Simulation summary

* tetragonal SrCu4Sn2(101) surface (I4/mcm), 11.2 Å film: rev-vdW-DF2 vacuum work function 3.99 eV
* monoclinic TaGaOCl4 (C2), sheet, 3 layers: HSE06 CBM effective mass 0.72 m0
* orthorhombic LiCdTi2Al2Ga2 (Fmm2): HSE06 D(E) averaged from about 0.4 eV below to about 0.4 eV above EF 0.297 states/eV per atom, enthalpy of mixing ΔH_mix from the Pmm2 end members CdTiAlGa and LiTiAlGa 6.752 meV/atom
* orthorhombic FeAl5(001) surface (Pmma), 20.8 Å film: MACE-MPA-0 (machine-learned potential) specific surface energy 1.11 J m-2
* tetragonal V3Cr5(110) surface (P4/mmm), 10.1 Å film: MS-B86bl D(E) averaged from about 0.2 eV below to about 0.2 eV above EF 0.895 states/eV per atom
* rhombohedral CdSnSeTe (R3m), sheet, 2 layers: vdW-DF-C09 computed band gap Eg 0.00 eV
* cubic TiCrMnAl(110) surface (F-43m), 6.3 Å film: LDA vacuum work function 4.25 eV
* rhombohedral Y6ScGaN8 (R-3m), substitutional C on the N site (site 2 of 4), 1 in 24: r2SCAN substitution energy E_sub 4.18 eV
* monoclinic Ta8Ag (C2/m): EAM (force field) mean atomic volume 18.1 Å^3/atom
* tetragonal Cs5HF4 (I4/m): PBEsol (remark: without LO-TO splitting) highest-frequency Γ mode without LO–TO splitting 558 cm^-1
* monoclinic In5P3Sb2 (C2), neutral Sb monovacancy, 30-atom cell, from the pure elements: LDA (remark: doubtful: it includes the strain energy of another functional's geometry) formation energy E_f 2.78 eV
* tetragonal Zr2TiO6(001) surface (P42/mnm), 14.1 Å film: r2SCAN E_vac − E_VBM 4.80 eV
* tetragonal Fe5GaP (P4/mmm), neutral antisite Ga on the P sublattice, 28-atom cell: PBEsol+DMFT maximum long-time d-shell magnetic moment in the paramagnetic phase 1.949 Bohr magnetons, largest unscreened (instantaneous) d-shell local moment 2.382 Bohr magnetons
* orthorhombic Hf2NbAl (Cmcm): HSEsol computed band gap Eg 0.00 eV
* rhombohedral NaScIn2Cl6 (R3), substitutional Mg on the In site (site 2 of 2), 1 in 8: r2SCAN total spin moment ms of the cell 1 Bohr magnetons, maximum local spin moment 0.221 Bohr magnetons
* RuIr2Co (I4/mmm), (100) surface, 5.6 Å film: PBEsol (remark: doubtful) computed band gap Eg 0.00 eV
* NP-LaPdSn: r2SCAN E_form -0.98 eV per atom
* monoclinic Sr6TeS4Se (C2/m): BEEF-vdW (remark: doubtful: it includes the strain energy of another functional's geometry) enthalpy of mixing ΔH_mix from the C2/m end members Sr6S5Se and Sr6Te5Se 27.44 meV/atom
* tetragonal Ir5Rh4Co (P4/mmm): PBEsol+SOC D(E) averaged from about 0.4 eV below to about 0.4 eV above EF 1.214 states/eV per atom, maximum local spin moment 1.233 Bohr magnetons, largest single-atom μ_orb (magnitude) 0.072 Bohr magnetons
* cubic MnAu2Ga(110) surface (Fm-3m), 6.7 Å film: PBEsol vacuum work function 4.65 eV
* γ-MnO2(001) surface (C2/m), 10.5 Å film: r2SCAN (remark: not the ground state) maximum local spin moment 2.686 Bohr magnetons
* monoclinic In3GaS4Te2 (Cm): r2SCAN D(E) averaged from about 0.4 eV below to about 0.4 eV above EF 0.060 states/eV per atom
* rhombohedral Al6As5Sb (R3), neutral antisite Sb on the As sublattice (site 3 of 3), 48-atom cell, from the pure elements: SevenNet-0 (machine-learned potential) formation energy E_f 0.72 eV
* tetragonal Ir2CuZn5 (I4/mmm), substitutional Rh on the Ir site, 1 in 8: r2SCAN substitution energy E_sub -0.57 eV
* Mg3Ir2Cu (Cmmm): HSE06 (remark: doubtful: it includes the strain energy of another functional's geometry) E_form -0.36 eV per atom
* MgPt4Ni2Pd2 (Imm2): PBEsol bulk modulus K 210 GPa
* Ca2CrNbO6 (P21/c): r²SCAN+rVV10 (remark: not the ground state; doubtful) directionally averaged hole effective mass (harmonic mean) 3.886 m0
* orthorhombic Hf5IrGa2 (Fmmm), neutral Hf monovacancy (4-fold site), 32-atom cell, from the pure elements: PBEsol formation energy E_f 2.05 eV
* monoclinic Na2TlAs (P21/m), substitutional Pb on the Na site (next to 4 As, 5 Na and 3 Tl), 1 in 24: AM05 (remark: doubtful: it includes the strain energy of another functional's geometry) substitution energy E_sub 0.86 eV
* orthorhombic SrPtAuAl5 (Imm2): vdW-DF2 D(E) averaged from about 0.2 eV below to about 0.2 eV above EF 0.257 states/eV per atom
* monoclinic Cu2HfS3 (P21/m): PBEsol polycrystalline transverse sound velocity 2.171 km s⁻¹, ΘD (elastic) 273.6 K
* monoclinic ScAs3S6 (P21/m), substitutional P on the As site (site 1 of 3), 1 in 12: r²SCAN+D3(BJ) (remark: doubtful: the cells may differ in a second way, such as a distortion that only some of them made, so their differences needn't come from the stated change) substitution energy E_sub 0.14 eV